Relaxed structures from a DFT study of As on Ga's site near the interface of pseudomorphic In0.5Ga0.5As on InP(001)

They can include metastable forms and reference structures, such as a clean host or a free molecule. Learned potentials proposed many of the starting structures, and made any amorphous part.

A periodic cell (As57Ga23In72P40, charge -2), relaxed in r2SCAN:
192
Lattice="11.8138 0 0 0 11.8138 0 0 0 35.5036" pbc="T T T"
As 10.264 1.552 0.734
As 1.526 4.34 0.744
As 4.363 7.471 0.744
As 7.427 10.261 0.739
As 4.365 1.571 0.758
As 7.425 4.335 0.753
As 10.275 7.478 0.754
As 1.525 10.241 0.755
In 5.896 0 2.209
Ga 8.846 2.931 2.216
Ga 2.939 2.959 2.233
In 5.889 5.905 2.2
In 11.809 5.904 2.2
Ga 2.95 8.854 2.23
Ga 8.85 8.883 2.215
In 11.797 11.812 2.194
As 10.205 4.414 3.634
As 7.486 7.404 3.634
As 1.577 1.467 3.657
As 7.492 1.461 3.684
As 4.292 4.443 3.678
As 1.598 7.367 3.672
As 4.29 10.349 3.671
As 10.204 10.352 3.676
Ga 2.926 0.006 5.138
In 11.801 2.95 5.141
Ga 8.847 5.909 5.051
In 5.899 8.874 5.147
In 11.811 8.858 5.14
Ga 8.852 0.001 5.165
In 5.874 2.938 5.16
Ga 2.945 5.909 5.168
As 7.468 4.511 6.52
As 10.23 7.298 6.523
As 4.278 1.445 6.605
As 10.2 1.496 6.618
As 1.578 4.428 6.612
As 4.303 7.396 6.616
As 7.5 10.336 6.617
As 1.569 10.355 6.606
Ga 8.84 3.091 7.992
Ga 8.882 8.764 7.978
In 5.941 0.03 8.111
In 11.794 0.017 8.112
Ga 2.934 2.936 8.077
In 0.003 5.913 8.099
In 5.892 5.909 8.098
Ga 2.947 8.892 8.084
As 7.448 1.697 9.388
As 10.266 10.149 9.426
As 4.282 4.428 9.545
As 7.506 7.388 9.533
As 4.326 10.347 9.55
As 1.557 1.503 9.585
As 10.236 4.428 9.554
As 1.593 7.404 9.55
As 8.378 11.322 10.526
Ga 2.947 0.002 11.002
In 5.921 3.009 11.022
Ga 2.922 5.893 11.002
Ga 8.858 5.906 10.998
In 5.933 8.87 11.032
In 11.695 2.867 11.13
In 0.021 8.85 11.072
As 10.012 1.335 12.412
As 4.354 1.457 12.469
As 1.566 4.403 12.467
As 7.522 4.461 12.513
As 10.231 7.348 12.509
As 4.291 7.361 12.462
As 1.572 10.395 12.514
As 7.475 10.176 12.666
In 11.738 0.108 13.925
Ga 2.964 2.941 13.908
Ga 8.978 2.957 13.904
Ga 2.956 8.872 13.908
In 5.949 0.011 13.996
In 0.019 5.88 13.989
In 5.908 5.929 13.964
Ga 8.896 8.782 14.043
As 1.609 1.495 15.413
As 7.546 1.539 15.421
As 4.318 4.396 15.409
As 1.612 7.419 15.418
As 4.311 10.317 15.416
As 10.255 10.313 15.439
As 10.219 4.423 15.47
As 7.511 7.357 15.493
Ga 2.961 0.001 16.84
Ga 8.869 -0.001 16.835
Ga 2.967 5.905 16.833
In 0.023 2.954 16.906
In 5.924 2.952 16.908
Ga 8.874 5.891 16.913
In 0.025 8.868 16.928
In 5.911 8.87 16.91
As 4.372 1.382 18.343
As 10.288 1.376 18.34
As 1.555 4.535 18.345
As 4.375 7.283 18.341
As 7.456 10.443 18.344
As 7.452 4.507 18.382
As 10.288 7.301 18.372
As 1.565 10.439 18.361
In 0.009 0.001 19.943
In 5.915 0.007 19.939
In 8.876 2.934 19.905
In 2.966 2.959 19.891
In 0.015 5.91 19.947
In 5.913 5.91 19.948
In 2.97 8.857 19.898
In 8.871 8.877 19.9
P 1.48 1.504 21.404
P 7.386 1.491 21.417
P 4.442 4.411 21.412
P 10.355 4.406 21.406
P 1.483 7.407 21.413
P 7.385 7.413 21.405
P 4.449 10.316 21.407
P 10.352 10.324 21.416
In 8.868 5.908 22.849
In 2.961 0.001 22.85
In 8.869 0.001 22.866
In 0.01 2.954 22.897
In 5.915 2.954 22.895
In 2.962 5.908 22.861
In 0.007 8.862 22.896
In 5.917 8.863 22.898
P 4.429 1.47 24.355
P 10.339 1.473 24.362
P 1.488 4.439 24.359
P 7.396 4.441 24.354
P 4.431 7.379 24.359
P 10.336 7.376 24.355
P 1.489 10.348 24.355
P 7.396 10.345 24.363
In 0.005 0 25.828
In 5.91 0.001 25.828
In 2.958 2.953 25.827
In 8.864 2.956 25.826
In 0.003 5.907 25.827
In 5.911 5.907 25.826
In 2.957 8.862 25.826
In 8.865 8.858 25.828
P 1.477 1.477 27.303
P 7.384 1.478 27.303
P 4.434 4.431 27.303
P 10.34 4.431 27.303
P 1.477 7.385 27.302
P 7.384 7.383 27.303
P 4.433 10.338 27.303
P 10.341 10.338 27.304
In 2.953 -0.001 28.776
In 8.86 0 28.778
In -0.001 2.953 28.777
In 5.907 2.953 28.777
In 2.953 5.906 28.778
In 8.86 5.906 28.776
In 0.001 8.859 28.777
In 5.907 8.86 28.776
P 4.42 1.484 30.246
P 10.329 1.485 30.25
P 1.479 4.422 30.249
P 7.387 4.424 30.247
P 4.423 7.392 30.25
P 10.33 7.389 30.246
P 1.481 10.33 30.248
P 7.387 10.329 30.249
In 2.948 2.95 31.747
In 8.856 2.956 31.747
In 5.904 5.906 31.708
In 11.808 5.905 31.707
In 2.95 8.861 31.748
In 8.857 8.855 31.745
In 5.899 11.812 31.705
In 11.812 11.812 31.707
P 1.466 1.452 33.2
P 7.366 1.459 33.189
P 4.43 4.451 33.193
P 10.336 4.454 33.2
P 1.464 7.361 33.193
P 7.374 7.359 33.199
P 4.429 10.361 33.199
P 10.34 10.353 33.19
In 11.804 2.95 34.659
In 5.896 2.952 34.658
In 2.946 5.905 34.7
In 8.853 5.905 34.716
In 5.9 8.859 34.658
In 11.809 8.858 34.657
In 2.947 11.812 34.716
In 8.85 11.812 34.685

A periodic cell (As57Ga23In72P40, charge -1, net moment 1 μB), relaxed in r2SCAN:
192
Lattice="11.8138 0 0 0 11.8138 0 0 0 35.5036" pbc="T T T"
As 10.275 1.551 0.748
As 4.366 1.565 0.757
As 1.526 4.33 0.752
As 7.43 4.328 0.755
As 4.366 7.469 0.751
As 10.276 7.469 0.755
As 1.524 10.238 0.754
As 7.433 10.242 0.752
Ga 2.942 2.947 2.235
Ga 8.846 2.927 2.221
In 5.895 5.899 2.199
In 11.807 5.896 2.199
Ga 2.944 8.851 2.228
Ga 8.854 8.857 2.228
In 5.9 11.808 2.201
In 11.809 11.806 2.205
As 10.207 4.409 3.646
As 1.596 1.454 3.679
As 7.496 1.451 3.681
As 4.291 4.441 3.674
As 1.597 7.358 3.672
As 7.498 7.368 3.659
As 4.29 10.346 3.663
As 10.206 10.345 3.675
In 5.883 2.944 5.14
In 11.794 2.933 5.142
Ga 8.848 5.87 5.1
In -0.001 8.855 5.133
In 5.893 8.861 5.122
Ga 2.94 5.897 5.163
Ga 2.952 11.806 5.16
Ga 8.854 11.799 5.163
As 10.227 7.313 6.537
As 4.309 1.46 6.619
As 10.183 1.49 6.615
As 1.571 4.419 6.609
As 7.476 4.447 6.573
As 4.307 7.386 6.6
As 1.58 10.34 6.608
As 7.457 10.344 6.598
Ga 8.829 8.776 7.939
In 5.992 0.115 8.146
Ga 2.934 2.938 8.072
Ga 8.738 2.933 8.085
In 5.883 5.892 8.077
In 11.807 5.902 8.098
Ga 2.962 8.873 8.07
In 11.773 11.81 8.075
As 10.241 10.14 9.376
As 4.315 4.392 9.542
As 10.186 4.417 9.52
As 1.637 7.363 9.536
As 7.507 7.37 9.513
As 4.333 10.372 9.508
As 7.685 1.393 9.643
As 1.565 1.466 9.552
In 5.998 2.897 10.903
In 11.782 2.966 11.013
Ga 2.984 5.89 10.996
Ga 8.867 5.903 11.008
In 0.013 8.827 10.986
In 5.914 8.869 10.955
Ga 2.96 11.808 11.006
As 9.539 11.188 11.629
As 4.341 1.499 12.432
As 1.594 4.446 12.471
As 7.453 4.47 12.465
As 4.327 7.399 12.464
As 10.226 7.37 12.483
As 1.565 10.366 12.467
As 10.227 1.631 12.648
As 7.46 10.258 12.59
Ga 2.968 2.957 13.897
Ga 2.955 8.892 13.893
In 11.812 0.036 13.993
In 5.904 0.073 13.972
Ga 8.828 3.097 13.987
In 0.009 5.914 13.97
In 5.895 5.931 13.969
Ga 8.85 8.795 13.989
As 1.642 1.513 15.427
As 7.521 1.544 15.428
As 4.304 4.41 15.409
As 1.613 7.436 15.402
As 4.324 10.326 15.399
As 10.214 10.309 15.42
As 10.227 4.462 15.479
As 7.501 7.371 15.479
Ga 2.983 0.012 16.849
Ga 8.869 0.007 16.843
Ga 2.954 5.921 16.833
In 0.02 2.954 16.906
In 5.904 2.97 16.92
Ga 8.872 5.924 16.918
In 0.011 8.875 16.914
In 5.906 8.875 16.914
As 10.283 1.385 18.335
As 1.547 4.544 18.337
As 4.365 7.293 18.337
As 1.56 10.448 18.337
As 7.449 10.452 18.34
As 4.377 1.39 18.354
As 7.451 4.525 18.369
As 10.288 7.318 18.373
In 0.01 0.007 19.937
In 8.87 2.948 19.903
In 2.956 2.967 19.893
In 5.906 5.919 19.947
In 2.958 8.867 19.894
In 8.863 8.888 19.906
In 5.916 0.01 19.951
In 0.009 5.914 19.95
P 1.475 1.509 21.398
P 7.386 1.501 21.412
P 4.439 4.417 21.404
P 10.35 4.412 21.402
P 1.478 7.414 21.406
P 7.38 7.419 21.401
P 4.441 10.32 21.401
P 10.354 10.332 21.408
In 2.956 0.006 22.852
In 8.868 0.007 22.866
In 0.004 2.958 22.898
In 5.91 2.96 22.896
In 2.958 5.913 22.86
In 8.863 5.913 22.851
In 0.004 8.867 22.897
In 5.909 8.867 22.899
P 4.427 1.473 24.351
P 10.337 1.476 24.359
P 1.486 4.442 24.354
P 7.393 4.445 24.351
P 4.428 7.381 24.356
P 10.334 7.38 24.351
P 7.394 10.348 24.356
P 1.486 10.351 24.352
In 0.003 0.002 25.83
In 5.908 0.003 25.827
In 2.955 2.955 25.827
In 8.861 2.959 25.828
In 0 5.91 25.827
In 5.909 5.91 25.828
In 2.954 8.864 25.828
In 8.862 8.861 25.828
P 1.477 1.479 27.303
P 7.383 1.479 27.301
P 4.433 4.432 27.301
P 10.339 4.433 27.302
P 1.476 7.386 27.301
P 7.383 7.385 27.302
P 4.433 10.34 27.301
P 10.34 10.338 27.302
In 2.953 0 28.779
In 8.859 0 28.778
In 5.905 2.953 28.778
In 11.812 2.953 28.778
In 2.952 5.907 28.779
In 8.859 5.906 28.779
In -0.001 8.859 28.778
In 5.905 8.86 28.777
P 4.423 1.483 30.25
P 10.33 1.484 30.25
P 1.48 4.421 30.249
P 7.388 4.421 30.25
P 4.423 7.391 30.249
P 10.33 7.389 30.249
P 1.482 10.328 30.249
P 7.388 10.328 30.249
In 2.949 2.949 31.749
In 8.856 2.95 31.75
In 5.904 5.904 31.709
In 11.809 5.903 31.709
In 8.856 8.855 31.748
In 5.903 11.81 31.709
In 11.811 11.81 31.708
In 2.95 8.857 31.75
P 1.467 1.449 33.2
P 7.373 1.45 33.199
P 4.432 4.449 33.198
P 10.338 4.449 33.201
P 1.467 7.356 33.199
P 7.374 7.355 33.201
P 4.432 10.357 33.201
P 10.34 10.353 33.195
In 5.898 2.947 34.657
In 11.806 2.946 34.659
In 2.947 5.9 34.708
In 8.853 5.899 34.714
In 5.902 8.855 34.658
In 11.807 8.853 34.657
In 2.948 11.808 34.713
In 8.855 11.803 34.703

A periodic cell (As57Ga23In72P40), relaxed in r2SCAN:
192
Lattice="11.8138 0 0 0 11.8138 0 0 0 35.5036" pbc="T T T"
As 10.268 1.559 0.75
As 4.367 1.566 0.762
As 1.526 4.332 0.762
As 7.432 4.33 0.76
As 4.365 7.472 0.756
As 10.274 7.472 0.762
As 1.525 10.238 0.76
As 7.43 10.238 0.765
Ga 2.946 2.948 2.234
Ga 8.849 2.934 2.224
In 5.894 5.9 2.192
In 11.806 5.902 2.199
Ga 8.85 8.85 2.235
Ga 2.944 8.851 2.23
In 5.892 11.805 2.202
In 11.796 11.805 2.189
As 1.582 1.452 3.667
As 7.496 1.451 3.682
As 4.295 4.445 3.681
As 10.205 4.422 3.663
As 1.597 7.359 3.682
As 7.495 7.353 3.678
As 4.287 10.343 3.682
As 10.202 10.345 3.68
In 5.892 2.947 5.131
In 0.002 2.954 5.132
Ga 8.841 5.863 5.129
In 5.892 8.848 5.13
In 11.806 8.852 5.129
Ga 2.912 11.796 5.144
Ga 2.946 5.902 5.165
Ga 8.842 11.796 5.153
As 4.253 1.489 6.576
As 10.216 1.474 6.597
As 1.583 4.428 6.623
As 7.481 4.416 6.619
As 10.233 7.314 6.56
As 4.305 7.381 6.621
As 1.561 10.33 6.629
As 7.482 10.325 6.607
In 5.834 0.012 8.027
Ga 8.866 8.769 7.989
In 0.013 0.061 8.096
Ga 2.93 2.949 8.094
Ga 8.91 2.981 8.064
In 5.897 5.903 8.097
In 11.81 5.894 8.108
Ga 2.942 8.86 8.085
As 7.455 1.521 9.49
As 7.493 7.389 9.549
As 10.265 10.22 9.458
As 1.571 1.517 9.6
As 4.322 4.404 9.558
As 10.244 4.408 9.581
As 1.585 7.394 9.56
As 4.303 10.324 9.553
As 8.056 11.01 10.21
Ga 2.935 5.88 11.01
Ga 8.848 5.894 10.992
Ga 2.936 11.803 10.998
In 5.917 2.977 11.097
In 5.853 8.807 11.064
In 0.034 8.854 11.105
In 11.732 2.888 11.163
As 10.05 1.353 12.394
As 4.301 1.464 12.481
As 1.58 4.434 12.486
As 7.536 4.453 12.52
As 4.273 7.332 12.511
As 10.232 7.341 12.486
As 7.488 10.316 12.53
As 1.576 10.407 12.527
In 11.749 0.14 13.936
Ga 8.987 2.937 13.899
Ga 2.954 2.97 13.936
Ga 2.947 8.886 13.93
In 5.924 0.082 14
In 0.026 5.907 14.002
In 5.923 5.911 13.993
Ga 8.943 8.849 13.957
As 1.613 1.519 15.422
As 7.555 1.554 15.419
As 4.323 4.404 15.425
As 10.229 4.424 15.441
As 1.615 7.435 15.428
As 7.522 7.437 15.417
As 4.339 10.321 15.4
As 10.258 10.341 15.415
Ga 2.975 0.015 16.835
Ga 8.868 0.005 16.839
Ga 2.97 5.919 16.847
In 0.022 2.971 16.926
In 5.93 2.962 16.927
Ga 8.88 5.929 16.856
In 0.017 8.884 16.928
In 5.924 8.879 16.924
As 4.379 1.387 18.337
As 10.284 1.385 18.331
As 1.561 4.549 18.344
As 7.465 4.55 18.341
As 4.381 7.297 18.335
As 10.285 7.307 18.344
As 1.569 10.455 18.337
As 7.463 10.453 18.343
In 0.014 0.014 19.939
In 5.917 0.013 19.947
In 2.968 2.965 19.895
In 8.876 2.962 19.89
In 0.011 5.921 19.946
In 5.919 5.92 19.947
In 2.968 8.871 19.895
In 8.872 8.876 19.902
P 1.482 1.512 21.396
P 7.39 1.513 21.396
P 4.449 4.418 21.398
P 10.355 4.417 21.395
P 1.482 7.42 21.397
P 7.388 7.419 21.399
P 4.449 10.324 21.399
P 10.359 10.329 21.397
In 2.962 0.009 22.854
In 8.871 0.011 22.854
In 0.009 2.962 22.895
In 5.917 2.962 22.896
In 2.962 5.915 22.854
In 8.869 5.914 22.854
In 0.009 8.87 22.896
In 5.916 8.869 22.899
P 4.433 1.477 24.349
P 10.34 1.478 24.35
P 1.49 4.447 24.349
P 10.339 7.384 24.348
P 7.399 10.355 24.349
P 7.398 4.447 24.35
P 4.431 7.383 24.351
P 1.491 10.354 24.351
In 0.005 0.006 25.826
In 5.912 0.006 25.826
In 2.959 2.959 25.825
In 8.866 2.959 25.826
In 0.005 5.912 25.826
In 5.912 5.912 25.826
In 2.958 8.866 25.826
In 8.866 8.866 25.825
P 1.479 1.482 27.3
P 7.386 1.482 27.301
P 4.436 4.435 27.301
P 10.343 4.435 27.3
P 1.479 7.388 27.301
P 7.386 7.388 27.3
P 4.436 10.342 27.3
P 10.343 10.342 27.3
In 2.954 0.002 28.776
In 8.861 0.002 28.777
In 0.001 2.955 28.776
In 5.908 2.956 28.776
In 2.955 5.909 28.777
In 8.861 5.908 28.776
In 0.001 8.862 28.776
In 5.908 8.862 28.776
P 10.332 7.392 30.25
P 4.424 1.486 30.25
P 10.332 1.486 30.252
P 1.483 4.423 30.252
P 7.39 4.424 30.252
P 4.425 7.393 30.252
P 1.483 10.331 30.252
P 7.389 10.33 30.251
In 2.951 2.951 31.748
In 8.858 2.952 31.748
In 5.904 5.905 31.707
In 11.81 5.905 31.706
In 2.951 8.859 31.748
In 8.857 8.857 31.746
In 5.902 11.812 31.705
In 11.811 11.812 31.707
P 1.467 1.451 33.205
P 7.372 1.45 33.202
P 4.433 4.451 33.204
P 10.34 4.452 33.205
P 1.466 7.358 33.203
P 7.375 7.358 33.206
P 4.433 10.36 33.205
P 10.339 10.356 33.203
In 5.9 2.948 34.656
In 11.808 2.949 34.657
In 2.946 5.901 34.707
In 8.854 5.901 34.711
In 5.902 8.857 34.656
In 11.807 8.855 34.656
In 2.947 11.809 34.711
In 8.848 11.803 34.703

A periodic cell (As57Ga23In72P40), relaxed in r2SCAN:
192
Lattice="11.8138 0 0 0 11.8138 0 0 0 35.5036" pbc="T T T"
As 4.386 1.558 0.757
As 10.296 1.552 0.759
As 1.545 4.322 0.759
As 7.45 4.324 0.756
As 4.387 7.464 0.758
As 10.294 7.465 0.761
As 1.545 10.23 0.76
As 7.452 10.23 0.76
Ga 2.967 2.939 2.233
Ga 8.872 2.935 2.224
In 0.012 5.89 2.198
In 5.92 5.893 2.196
Ga 2.969 8.846 2.232
Ga 8.876 8.849 2.236
In 0.014 11.796 2.204
In 5.916 11.799 2.196
As 1.626 1.44 3.68
As 7.519 1.447 3.672
As 4.318 4.433 3.679
As 10.225 4.418 3.669
As 1.619 7.349 3.672
As 7.524 7.349 3.674
As 4.32 10.34 3.679
As 10.222 10.344 3.686
In 0.013 2.925 5.124
In 5.918 2.935 5.127
Ga 8.878 5.88 5.141
In 0.021 8.843 5.124
In 5.932 8.853 5.126
Ga 2.97 5.894 5.155
Ga 2.973 11.795 5.166
Ga 8.864 11.811 5.162
As 10.268 1.438 6.613
As 4.351 1.457 6.626
As 1.604 4.403 6.596
As 7.507 4.409 6.607
As 10.249 7.343 6.576
As 4.342 7.372 6.599
As 1.6 10.323 6.606
As 7.543 10.294 6.609
Ga 8.937 2.961 8.03
Ga 2.96 8.841 8.048
Ga 2.945 2.922 8.062
In 0.029 5.897 8.064
In 5.926 5.902 8.082
Ga 8.997 8.868 8.076
In 5.931 11.738 8.074
In 11.745 11.668 8.135
As 1.569 1.434 9.501
As 7.467 1.551 9.498
As 4.26 4.461 9.513
As 10.214 4.452 9.537
As 1.592 7.4 9.532
As 7.538 7.395 9.507
As 4.287 10.334 9.542
As 10.043 10.41 9.628
In 0.015 2.964 10.941
In 5.913 8.852 10.947
In 11.737 8.917 10.877
Ga 2.931 0.018 11.013
In 5.842 3.024 10.998
Ga 2.932 5.935 10.997
Ga 8.84 5.926 11.017
As 8.036 0.825 11.817
As 10.261 7.378 12.446
As 1.558 10.318 12.425
As 4.312 1.467 12.479
As 1.575 4.44 12.469
As 7.486 4.457 12.485
As 4.326 7.392 12.47
As 7.477 10.313 12.522
As 10.263 1.558 12.565
Ga 2.941 2.954 13.905
Ga 8.928 8.83 13.925
Ga 2.93 8.869 13.891
Ga 8.874 3.047 14.003
In 0.003 5.92 13.962
In 5.897 5.921 13.975
In 0.015 11.748 13.977
In 5.854 11.797 14.032
As 1.57 1.52 15.395
As 7.496 1.526 15.42
As 4.292 4.405 15.403
As 1.599 7.423 15.403
As 7.497 7.442 15.405
As 4.243 10.298 15.44
As 10.201 10.312 15.434
As 10.223 4.474 15.469
Ga 2.948 5.915 16.836
Ga 2.914 0.018 16.852
Ga 8.84 0.024 16.854
In 5.89 2.968 16.92
In 11.806 2.966 16.927
Ga 8.843 5.955 16.873
In 0.002 8.863 16.919
In 5.89 8.876 16.917
As 4.344 1.387 18.331
As 10.264 1.387 18.339
As 1.54 4.544 18.335
As 7.436 4.548 18.336
As 4.357 7.288 18.333
As 1.524 10.448 18.347
As 7.436 10.45 18.335
As 10.265 7.312 18.355
In 5.891 0.013 19.94
In 2.945 2.965 19.898
In 8.85 2.967 19.892
In 5.896 5.917 19.949
In 11.807 5.915 19.945
In 2.948 8.868 19.893
In 8.848 8.883 19.906
In 11.8 0.01 19.954
P 1.464 1.508 21.397
P 7.368 1.509 21.391
P 4.43 4.414 21.398
P 10.338 4.413 21.394
P 1.466 7.414 21.394
P 7.37 7.416 21.397
P 4.431 10.32 21.394
P 10.334 10.327 21.406
In 2.948 0.006 22.855
In 8.849 0.013 22.86
In 5.902 2.96 22.897
In 11.808 2.96 22.898
In 2.947 5.914 22.857
In 8.855 5.914 22.855
In 5.901 8.868 22.898
In 11.809 8.866 22.897
P 4.422 1.472 24.348
P 1.48 4.442 24.349
P 7.388 4.442 24.348
P 4.421 7.38 24.349
P 10.329 7.379 24.348
P 1.48 10.349 24.349
P 10.327 1.474 24.35
P 7.385 10.35 24.35
In 5.903 0.003 25.829
In 11.811 0.003 25.827
In 2.951 2.956 25.827
In 8.858 2.958 25.829
In 5.905 5.91 25.827
In 11.811 5.91 25.828
In 2.951 8.863 25.828
In 8.858 8.864 25.826
P 1.476 1.476 27.299
P 7.383 1.477 27.3
P 4.433 4.43 27.299
P 10.339 4.43 27.301
P 1.476 7.383 27.3
P 7.383 7.383 27.299
P 4.432 10.337 27.301
P 10.339 10.337 27.299
In 8.861 -0.001 28.779
In 0.001 2.952 28.778
In 5.908 2.952 28.778
In 2.955 5.905 28.778
In 8.861 5.906 28.779
In 0.002 8.859 28.778
In 5.908 8.859 28.777
In 2.954 11.812 28.779
P 4.429 1.48 30.251
P 10.336 1.48 30.251
P 1.487 4.417 30.25
P 7.394 4.418 30.251
P 4.429 7.387 30.25
P 10.336 7.387 30.25
P 1.487 10.324 30.251
P 7.394 10.324 30.25
In 2.958 2.948 31.749
In 0.005 5.901 31.709
In 5.912 5.902 31.708
In 8.866 8.855 31.749
In 0.004 11.808 31.708
In 5.912 11.808 31.708
In 8.866 2.948 31.75
In 2.959 8.855 31.75
P 1.478 1.444 33.203
P 7.386 1.444 33.203
P 4.443 4.446 33.203
P 10.351 4.446 33.205
P 1.479 7.351 33.203
P 7.386 7.352 33.203
P 4.444 10.352 33.204
P 10.352 10.351 33.203
In 0.008 2.943 34.657
In 5.915 2.944 34.654
In 2.961 5.897 34.711
In 8.869 5.899 34.711
In 0.009 8.85 34.658
In 5.917 8.851 34.657
In 2.961 11.804 34.711
In 8.869 11.802 34.711

A periodic cell (As57Ga23In72P40, charge +1, net moment 1 μB), relaxed in r2SCAN:
192
Lattice="11.8138 0 0 0 11.8138 0 0 0 35.5036" pbc="T T T"
As 4.372 1.568 0.758
As 10.28 1.565 0.755
As 1.532 4.332 0.757
As 7.438 4.332 0.757
As 4.372 7.474 0.757
As 10.28 7.474 0.758
As 1.532 10.239 0.757
As 7.439 10.24 0.755
Ga 8.859 2.946 2.22
Ga 2.952 2.95 2.225
In -0.001 5.903 2.186
In 5.904 5.902 2.185
Ga 2.951 8.855 2.224
Ga 8.858 8.858 2.222
In -0.001 11.81 2.186
In 5.905 11.809 2.185
As 1.601 1.454 3.674
As 7.506 1.453 3.673
As 4.302 4.446 3.675
As 10.211 4.44 3.67
As 1.601 7.359 3.675
As 7.506 7.362 3.671
As 4.302 10.351 3.673
As 10.21 10.352 3.674
In 5.904 2.948 5.113
In 0.002 2.952 5.114
Ga 2.951 5.903 5.148
Ga 8.858 5.899 5.133
In 5.9 8.852 5.113
In 11.812 8.857 5.112
Ga 2.952 11.809 5.144
Ga 8.858 11.81 5.141
As 4.316 1.478 6.603
As 10.222 1.476 6.601
As 1.588 4.423 6.605
As 7.488 4.43 6.598
As 4.316 7.382 6.605
As 10.229 7.369 6.593
As 1.587 10.327 6.601
As 7.494 10.329 6.599
Ga 8.884 2.979 8.036
Ga 8.833 8.819 8.027
In 0.017 0.018 8.059
Ga 2.953 2.952 8.059
In 0.003 5.902 8.073
In 5.9 5.902 8.073
Ga 2.948 8.854 8.057
In 5.884 11.783 8.059
As 1.6 1.48 9.542
As 7.443 1.544 9.501
As 4.304 4.423 9.536
As 10.215 4.428 9.542
As 1.599 7.382 9.535
As 7.501 7.378 9.54
As 4.297 10.327 9.542
As 10.271 10.253 9.491
As 8.863 0.001 11.006
In 0.011 2.965 10.996
Ga 2.953 5.905 10.994
Ga 8.858 5.905 11.004
In 0.029 8.825 11.047
In 5.891 8.844 10.991
Ga 2.949 11.811 11.003
In 5.873 2.982 11.053
As 4.302 1.46 12.482
As 10.249 1.5 12.542
As 1.587 4.446 12.481
As 7.489 4.457 12.484
As 4.317 7.367 12.482
As 10.227 7.354 12.483
As 7.466 10.321 12.53
As 1.595 10.35 12.481
Ga 2.945 2.957 13.925
Ga 2.956 8.857 13.925
In 5.882 0.038 14.013
Ga 8.82 2.989 13.961
In 0.004 5.901 13.993
In 5.898 5.912 13.994
Ga 8.899 8.832 13.952
In 0.021 11.778 14.015
As 1.599 1.516 15.419
As 7.505 1.514 15.435
As 4.301 4.395 15.416
As 10.215 4.401 15.428
As 1.603 7.417 15.415
As 7.503 7.418 15.421
As 4.305 10.298 15.417
As 10.212 10.299 15.435
Ga 2.953 0 16.852
Ga 8.858 -0.001 16.866
In 5.896 2.961 16.941
In 11.812 2.951 16.938
Ga 2.952 5.906 16.851
Ga 8.859 5.911 16.861
In 0.008 8.851 16.939
In 5.906 8.862 16.935
As 4.359 1.373 18.34
As 10.27 1.373 18.344
As 1.542 4.533 18.338
As 7.449 4.534 18.342
As 4.362 7.279 18.337
As 10.27 7.281 18.344
As 1.546 10.44 18.339
As 7.447 10.439 18.343
In 2.95 2.954 19.904
In 8.858 2.953 19.906
In 2.954 8.858 19.903
In 8.86 8.861 19.907
In 5.904 0.001 19.956
In 0 5.904 19.955
In 5.905 5.908 19.955
In 0.001 11.811 19.956
P 1.469 1.5 21.398
P 7.375 1.5 21.398
P 4.436 4.406 21.396
P 10.343 4.405 21.398
P 1.47 7.406 21.396
P 7.376 7.407 21.398
P 4.436 10.312 21.397
P 10.345 10.313 21.399
In 8.86 0 22.861
In -0.001 2.952 22.903
In 5.905 2.953 22.903
In 2.953 5.906 22.86
In 8.86 5.906 22.861
In 0 8.858 22.903
In 5.906 8.86 22.903
In 2.953 11.812 22.861
P 4.423 1.467 24.349
P 10.33 1.467 24.35
P 1.482 4.437 24.349
P 7.389 4.437 24.349
P 4.424 7.374 24.349
P 10.331 7.374 24.349
P 1.482 10.344 24.349
P 7.389 10.344 24.349
In 2.953 2.952 25.829
In 8.859 2.952 25.829
In 0 5.905 25.83
In 5.906 5.905 25.83
In 2.953 8.859 25.829
In 8.86 8.859 25.829
In -0.001 11.812 25.829
In 5.907 11.812 25.829
P 1.475 1.475 27.299
P 7.382 1.475 27.3
P 4.431 4.428 27.3
P 10.338 4.428 27.3
P 1.475 7.382 27.3
P 7.382 7.382 27.299
P 4.431 10.335 27.299
P 10.338 10.335 27.3
In -0.001 2.951 28.776
In 5.906 2.951 28.776
In 2.953 5.905 28.777
In 8.86 5.905 28.777
In -0.001 8.858 28.776
In 5.906 8.858 28.776
In 2.953 11.812 28.777
In 8.86 11.812 28.777
P 4.424 1.482 30.25
P 7.389 4.42 30.25
P 10.331 7.389 30.25
P 1.482 10.326 30.25
P 10.331 1.482 30.25
P 1.482 4.42 30.25
P 4.424 7.389 30.25
P 7.389 10.326 30.25
In 2.953 2.95 31.745
In 8.86 2.951 31.745
In -0.001 5.904 31.704
In 5.906 5.904 31.703
In 2.953 8.858 31.745
In 8.859 8.857 31.744
In 0 11.811 31.703
In 5.906 11.811 31.703
P 1.47 1.45 33.203
P 7.376 1.45 33.202
P 4.436 4.451 33.202
P 10.342 4.451 33.203
P 1.47 7.357 33.202
P 7.377 7.357 33.203
P 4.435 10.358 33.203
P 10.343 10.357 33.202
In 5.905 2.95 34.649
In -0.001 2.95 34.649
In 5.905 8.856 34.649
In 11.812 8.857 34.649
In 2.952 5.903 34.702
In 8.859 5.903 34.704
In 2.952 11.81 34.704
In 8.859 11.81 34.7
